First-principles data

Au₂ReTi₃ (P4/mmm) was studied in OFR2, where its volume equals 16 Å³/atom. Within r2SCAN meta-GGA, orthorhombic ZrSrO₃ (Pnma) (+2% biaxial strain in the (001) plane) (remark: without LO-TO splitting) is found to have a highest zone-center phonon frequency of 764 cm-1. Within WC, NaInS2 (P-3m1) is found to have a mean electron effective mass of 0.18 m_e. Ni₅SiAs (P4/mmm) (+1% uniaxial strain along [001]) was studied in SCAN+rVV10, where its volume equals 11 Å³/atom. Ba₃Sb₂O₈ (R-3m) (+2.4% biaxial strain in the (0001) plane, other dimensions held) was studied in PET-OMat-S (machine-learned potential), where its energy relative to the unstrained cell equals 7.575 meV/atom and its mean in-plane stress, positive in tension equals 2.599 GPa. Within DFT (PBEsol), delta′-NbN (P63/mmc) (-0.8% uniaxial strain along [0001]) (remark: without LO-TO splitting) is found to have a highest zone-center phonon frequency of 670 cm-1. Within DFT (PBEsol), AlAgZr₂ (I4/mmm) is found to have an elastic constant C44 of 78.70 GPa, a Drude plasma energy (mean over directions) of 5.109 eV, a Drude plasma energy (in the basal plane) of 5.551 eV, a Drude plasma energy (along c) of 4.086 eV, a resistivity times mean free path, ρλ (mean over directions) of 9.167 10⁻¹⁶ Ω m² and a resistivity times mean free path, ρλ (in the basal plane) of 7.688 10⁻¹⁶ Ω m². SnCu₂CdTe₃Se (Cm) was studied in r2SCAN meta-GGA, where its mean distance from the Cd site to its 4 nearest neighbours equals 2.796 Å.